At the r2SCAN meta-GGA level, Dy6Cu16Al7 (Fm-3m) shows a minimum Cu–Al interatomic distance of 2.50 Å and a minimum Dy–Cu interatomic distance of 2.90 Å.
According to r2SCAN meta-GGA, CsRbGeO2S (C2/m) has an average Cs Bader charge of 0.85 e, an average Rb Bader charge of 0.84 e, an average Ge Bader charge of 2.07 e, an average O Bader charge of -1.33 e and an average S Bader charge of -1.10 e.
At the r²SCAN+rVV10 shifted to the HSE06 gap level, K4Np3S8 (R-3m) shows a calculated absorption onset energy minus bandgap of 0.08 eV, a direct-transition absorption onset at α = 10 × 10⁴ cm⁻¹ of 3.58 eV, an α_direct at λ = 589 nm of 0.00 per μm and a photovoltaic efficiency limit of a 0.5 μm film from direct optical transitions of 10.3 %.
According to r2SCAN meta-GGA, HfBeSi (P6_3/mmc) has a L* value of 76, a CIELAB a* of 0.00, a yellowness (b*) of 2 and a C* (CIELAB color) of 2.
At the r²SCAN+rVV10 level, RbYHgCl6 (P-31c) shows a volume of 31.9 A^3/atom.
According to r2SCAN meta-GGA, TaNiPd2 (Pmmn) has an absorption cross section per particle volume (C_abs/V) for a small sphere immersed in water, 400 to 700 nm of 9.0 μm²/μm³ and an absorption cross section per particle volume (C_abs/V) for a small sphere immersed in water, 700 to 1350 nm of 3.5 μm²/μm³.
At the r²SCAN+rVV10 level, CaBr2·2H2O (C2/m) shows a splitting of the top two valence bands of 0.21 eV.
According to r²SCAN+rVV10, C26H38N6S2 (P-1) has a principal EFG component Vzz at the S site of 21.7 ×10²¹ V/m², an asymmetry parameter of the electric field gradient at S of 0.49, a S quadrupolar coupling magnitude of 36.4 MHz and a highest S NQR frequency of 18.9 MHz.
At the r2SCAN meta-GGA level, Zr2Rh5InB2 (P4/mbm) shows an interband contribution to ε2 at 3 eV of 16 and an interband contribution to ε2 at 5 eV of 13.
According to r2SCAN meta-GGA, Zr2Ni6Al (P-3m1) has an unscreened plasma energy of the conduction electrons of 3.52 eV, a minimum unscreened ħω_p over polarizations of 3.29 eV, an energy of the lowest-lying plasmon of 14.93 eV, a Q_LSP (−ε′/ε″) at 633 nm of 0.15, a solar-weighted absorptance of an optically thick sample of 38 % and a visible light transmittance of a 10 nm film of 18 %.
According to HSE06 hybrid DFT, C12H10MnN4O10 (C2/c) has a calculated E_gap of 2.85 eV.
At the r2SCAN meta-GGA level, MoIrGa (I4mm) shows an absorption cross section per particle volume (C_abs/V) for a small sphere immersed in water, 400 to 700 nm of 7.8 μm²/μm³ and an absorption cross section per particle volume (C_abs/V) for a small sphere immersed in water, 700 to 1350 nm of 3.4 μm²/μm³.